First-principles data

Hf2Ir3Ni3 (Pmmm), +0.75% biaxial strain in the (010) plane; MS-PBEl; density of states N(E) averaged over approximately E_F ± 0.2 eV 0.814 states/eV per atom
NaSn2As2 (R-3m), -1.5% uniaxial strain along [1-100]; rev-vdW-DF2; density of states N(E) averaged over approximately E_F ± 0.2 eV 0.323 states/eV per atom
RuAgCo (Pmm2); DFT (LDA); density of states N(E) averaged over approximately E_F ± 0.2 eV 1.420 states/eV per atom; degree of spin polarisation around E_F -50.93 %; largest single-site spin moment (m_max) 1.713 Bohr magnetons
WIr2Co (Ama2); DFT-r2SCAN; density of states N(E) averaged over approximately E_F ± 0.2 eV 0.712 states/eV per atom; Hill shear modulus 177.9 GPa; Young's modulus (Voigt–Reuss–Hill average) 457.1 GPa; Poisson's ratio (Voigt–Reuss–Hill average) 0.285; isotropic aggregate V_P 5.542 km/s; transverse acoustic velocity v_T in polycrystalline form 3.041 km/s
In2Cu2BiSb (P-4m2), at a pressure of 4 GPa; SCAN (remark: doubtful: the k-mesh, or the interpolation on it, may be too coarse); density of states N(E) averaged over approximately E_F ± 0.2 eV 0.455 states/eV per atom
Zr6CBi (R-3); HISS; density of states N(E) averaged over approximately E_F ± 0.2 eV 0.295 states/eV per atom; Hill shear modulus 66.71 GPa; Young's modulus (Voigt–Reuss–Hill average) 168.6 GPa; stiffness matrix element C11 209.7 GPa; stiffness matrix element C12 69.06 GPa; stiffness matrix element C13 75.56 GPa
Ca4Ir2Pt2AlGa (C2); DFT-HSE06; density of states N(E) averaged over approximately E_F ± 0.2 eV 0.358 states/eV per atom
BaSn (R-3m); DFT-r2SCAN (remark: doubtful); density of states N(E) averaged over approximately E_F ± 0.2 eV 0.706 states/eV per atom; Fermi-surface average of v_F 6.129 10⁵ m/s; total energy with respect to the P63/mmc structure 223.9 meV/atom